Calculated properties

r2SCAN with HSE06 band edges run on W5Si3/Ge (110) metal-semiconductor junction finished: n-type barrier height = 0.595 eV, p-type barrier height = 0.0573 eV
r2SCAN+rVV10 with HSE06 band edges run on Ag (111) (Fm-3m) on Mg2Si (111) (Fm-3m) (remark: this method failed a lab check: a barrier's change between two metals on one substrate) finished: n-type barrier height = 0.121 eV, p-type barrier height = 0.417 eV
r2SCAN+rVV10 with HSE06 band edges run on NiTe2/1L-Sb2Te3 contact (remark: this method failed a lab check: a barrier's change between two contacts, against spectra) finished: n-type barrier height = 0.0687 eV, p-type barrier height = 0.665 eV
r2SCAN+rVV10 with HSE06 band edges run on ScAl3 (111) (Pm-3m) on SrMg2As2 (0001) (P-3m1) (remark: this method failed a lab check: a barrier's change between two metals on one substrate) finished: n-type barrier height = 0.871 eV, p-type barrier height = 0.987 eV
r2SCAN with HSE06 band edges run on Yb/GaSb (110) metal-semiconductor junction (remark: this method failed a lab check: a barrier's change between two contacts on one III–V crystal; this method failed a lab check: a barrier's change between two nitrides or other such compounds on Si or Ge) finished: n-type barrier height = 0.158 eV, p-type barrier height = 0.379 eV
r2SCAN+rVV10 with HSE06 band edges run on TiN (100) (Fm-3m) on BiInO3 (110) (Pna2_1) (remark: this method failed a lab check: a barrier's change between two metals on one substrate) finished: n-type barrier height = 1.95 eV, p-type barrier height = 1.89 eV
r2SCAN+rVV10 with HSE06 band edges run on Cr (110)/1L-WSe2 contact (remark: this method failed a lab check: a barrier's change between two contacts, against spectra) finished: n-type barrier height = 0.759 eV, p-type barrier height = 0.990 eV
r2SCAN+rVV10 with HSE06 band edges run on Cu (100) (Fm-3m) on SrCO3 (101) (Pnma) (remark: this method failed a lab check: a barrier's change between two metals on one substrate) finished: n-type barrier height = 2.77 eV, p-type barrier height = 3.63 eV